Formula & Space group & System & Method & Result \\
\hline
Al6ScY & P4/mmm & spin-orbit: if heavy & phonons alone in r2SCAN, at 300 K & phonon-limited resistivity at 300 K 7.73 μΩ cm; mean free path of electrons at 300 K in r2SCAN, with any correction for spin-orbit coupling 19.2 nm \\
Ta3C2N & P63/mmc & spin-orbit: if heavy & the Boltzmann equation for a metal (on r2SCAN's electron-phonon coupling, with PBEsol's spin-orbit correction) & phonon-limited resistivity at 300 K 49.49 μΩ cm; phonon-limited resistivity at 300 K along the best direction in r2SCAN, with any correction for spin-orbit coupling 40.32 μΩ cm; ratio of the highest to the lowest resistivity by direction in r2SCAN, with any correction for spin-orbit coupling 1.38; mean free path of electrons at 300 K in r2SCAN, with any correction for spin-orbit coupling 8.8 nm; Drude lifetime of the electrons at 300 K in r2SCAN, with any correction for spin-orbit coupling 19.0 fs; resistivity at 300 K of a square wire 8 nm wide in r2SCAN, with any correction for spin-orbit coupling 62.6 μΩ cm \\
BeTi3B5 & P-62m & spin-orbit: if heavy & phonons alone in r2SCAN, at 300 K & phonon-limited resistivity at 300 K 7.93 μΩ cm; mean free path of electrons at 300 K in r2SCAN, with any correction for spin-orbit coupling 19.2 nm \\
PtCo2 & Immm & - & phonons alone in PBEsol, with the spins held in order, at 300 K & phonon-limited resistivity at 300 K 3.92 μΩ cm; phonon-limited mean free path of electrons at 300 K 39.7 nm \\